As measured, ZrO2 (phase not stated) has an electron affinity of 2.4 eV. We ran DFT (PBE) on the (010) m-zirconium oxide surface (5.2 Å thick) and found that its conduction band minimum below the vacuum level is 1.67 eV.
When AlB5N6 in R3 is calculated with LAK, the theoretical max. energy gap near EF is 6.254 eV and the theoretical gap between the highest occupied and lowest unoccupied levels is 6.254 eV.
We ran PET-MAD-S 1.6 (machine-learned potential) on a neutral Nb-on-Al antisite (site 1 of 5) in NbMoAl10 in P312 (36-atom cell, from the pure elements) and found that its formation enthalpy is 0.13 eV.
We ran PBE+D3 on a (100) slab of CaN₂ (calcium diazenide) in #139 (3.6 Å thick) and found that its workfunction is 2.94 eV.
When an atomically thin sheet of tolbachite (cupric chloride) in #12 (3 ML) is calculated with PBE+D3(BJ), the cleavage energy Ecl is 0.23 J m-2.
We ran RPBE on Ru₂CoNi in #47 and found that its DOS within ~0.4 eV of EF is 1.304 states/eV per atom, its near-EF spin polarization is -7.25 % and its largest local spin magnetic moment μ_spin is 1.010 μ_B.
We ran DFT (PBEsol) on the (001) face-centered cubic platinum surface (15.7 Å thick) and found that its mean nearest-neighbour distance is 2.748 angstrom, its film thickness measured between the outermost atomic centers is 13.59 angstrom and its closest atom–atom distance is 2.730 angstrom.
When a gold substitutional on iron (Au_{Fe}) (next to 4 Co, 4 Fe and 4 Ni) in Fe₅Co₂PtNi₂ in #99 (doped with 10% gold) is calculated with DFT (PBEsol), the DOS within ~0.4 eV of EF is 0.930 states/eV per atom, the near-EF spin polarization is -50.48 %, the net spin magnetization integrated over the cell is 33.83 μ_B and the largest local spin magnetic moment μ_spin is 2.851 μ_B.
When a neutral Sn vacancy (site 1 of 2) in Ba2SrSn3O9 in P-3m1 (30-atom cell) is calculated with DFT (PBE), the net spin magnetization integrated over the cell is 4 μ_B and the largest local spin magnetic moment μ_spin is 0.520 μ_B.
We ran PW91 on Sr₃ZrHfSnO₉ in #38 and found that its ΔHf is -3.04 eV per atom.
We ran DFT (PBE) on CoAgCuIn in #156 and found that its DOS within ~0.4 eV of EF is 0.684 states/eV per atom, its near-EF spin polarization is -40.65 % and its largest local spin magnetic moment μ_spin is 1.571 μ_B.
When Bi₄Sb₂Te₉ in #12 is calculated with MACE-MPA-0+D3(BJ) (machine-learned potential), the G_Hill is 18.08 GPa, the Hill-averaged Young's modulus is 46.98 GPa and the Poisson's ratio (Voigt–Reuss–Hill average) is 0.299.
When ThNi₂B₂C in #139 is calculated with DFT (PBEsol), the DOS within ~0.4 eV of EF is 0.503 states/eV per atom.
As measured, GeO2 (rutile, P42/mnm) has a band gap of 4.68 eV. We ran PBE+D3(BJ) on α-cristobalite germanium oxide and found that its theoretical energy band gap is 2.87 eV.
We ran DFT (LDA) on Ba2TiSnO6 in Fm-3m and found that its G_Hill is 112.0 GPa, its Hill-averaged Young's modulus is 278.4 GPa, its mixing energy relative to BaSnO₃ and BaTiO₃ in the Pm3̄m structure is -8.783 meV/atom, its Poisson's ratio (Voigt–Reuss–Hill average) is 0.243, its polycrystalline longitudinal sound velocity is 6.911 km s⁻¹ and its transverse wave speed cT in a polycrystalline solid is 4.027 km s⁻¹.
When an atomically thin sheet of MnBiInTe₄ in #160 (2 ML) is calculated with DFT (LDA), the magnetic moment is 0.68 μ_B/atom.
When CuMgS₂ in #12 is calculated with DFT (PBEsol), the unit cell dimension a is 6.889 angstrom, the b-axis lattice constant is 3.401 angstrom, the unit cell dimension c is 5.974 angstrom, the density ρ is 3.735 g/cm^3, the mean nearest-neighbour distance is 2.362 angstrom and the ∠(a, c) of the conventional cell is 105.1 deg.
We ran PET-OMAD-S (machine-learned potential) on a neutral silicon vacancy (V_{Si}) (next to 4 Mo, 5 Si and 1 W) in NbWMoSi₆ in #107 (36-atom supercell, referenced to the pure elements) and found that its formation enthalpy is 2.72 eV.
We ran DFT (PBE) on CuAu-ordered Ga₂AsP (remark: doubtful) and found that its static relative permittivity is 15.5.
When the (010) Ga₃AlP₂As₂ surface in #8 (9.8 Å thick) is calculated with HSE06@PBE, the IP is 5.62 eV.
When an atomically thin sheet of SnGeSe₄ is calculated with HSEsol, the IP is 6.40 eV.
When cubic double perovskite Ba₂ScTaO₆ is calculated with DFT (PBE), the ΔHf is -3.17 eV per atom.
When In₃GaPAs₂Sb in #6 is calculated with MACE-MPA-0 (machine-learned potential), the polycrystalline longitudinal sound velocity is 4.009 km s⁻¹, the transverse wave speed cT in a polycrystalline solid is 2.089 km s⁻¹ and the Debye temperature ΘD from the average sound velocity is 226.8 K.
When the (112̄0) NbSiC₂ surface in #160 (4.8 Å thick) is calculated with PET-MAD-S 1.6 (machine-learned potential), the surface energy is 2.09 J m-2.
When the (101̄0) InGa₂Al₃Sb₆ surface in #157 (20.0 Å thick) is calculated with DFT (PBE), the IP is 4.62 eV.
When a cadmium substitutional on gallium (Cd_{Ga}) in InGaS₂ in #160 (1 out of 7) is calculated with PBE+D3(BJ), the theoretical max. energy gap near EF is 0.785 eV and the theoretical gap between the highest occupied and lowest unoccupied levels is 0.000 eV.
We ran HSE06@PBE on the (010) TaNbO₅ surface in #11 (9.6 Å thick) and found that its IP is 7.44 eV.
We ran DFT (PBE) on K₂TaNbO₆ in #225 (remark: doubtful: the cell and its end members may not have kept one structure) and found that its mixing energy relative to KTaO₃ and KNbO₃ in the Pm3̄m structure is 0.444 meV/atom.
We ran r2SCAN+D3(BJ) on an atomically thin sheet of Al₂SeS in #156 (4 ML) (remark: doubtful) and found that its conduction band minimum below the vacuum level is 4.09 eV.
We ran rVV10 on an atomically thin sheet of SnCuO₂ in #99 (3 ML) (remark: doubtful) and found that its mean spacing of neighbouring layers is 4.383 angstrom.
We ran PBE+D4 on the (010) surface of MgCuAl2 in Cmcm (9.2 Å film) and found that its workfunction is 3.67 eV.
When the (010) surface of Pb4SnS3Te2 in I4mm (12.5 Å film) is calculated with r2SCAN+rVV10 (remark: doubtful: it includes the strain energy of another functional's geometry), the surface energy is 0.21 J m-2.